Calculated properties

r2SCAN+U run on V4CaO6 [P2_1/m, #11] finished: calculated min. direct gap = 0.26 eV
HSE06 run on ZnLaPO [P4/nmm, #129] finished: calculated min. direct gap = 1.44 eV, bandgap calculated with spin–orbit coupling (SOC) = 1.40 eV; vs lab value: band gap 1.5 eV (approximate)
HSE06 run on ordered Mg0.75Hg0.25S [Pmn2_1, #31] finished: calculated min. direct gap = 3.22 eV
r2SCANh run on Ta3HoO9 [P2_1/m, #11] (remark: 4f levels left out) finished: calculated min. direct gap = 4.93 eV, bandgap calculated with spin–orbit coupling (SOC) = 4.70 eV
HSE06 run on potassium scandium double tungstate (KScW2O8) [C2/m, #12] finished: calculated min. direct gap = 4.82 eV, bandgap calculated with spin–orbit coupling (SOC) = 4.77 eV, theoretical density = 6.50 g/cc, E_compound − E_competing phases = 85 meV per atom
r2SCAN run on CdCaSi2P4 [C2, #5] finished: calculated min. direct gap = 1.01 eV
HSE06 run on IrRbS2 [R-3m, #166] finished: calculated min. direct gap = 2.49 eV
HSE06 run on SnHgS [P2_1/m, #11] finished: calculated min. direct gap = 1.20 eV, theoretical density = 6.38 g/cc, E_compound − E_competing phases = 51 meV per atom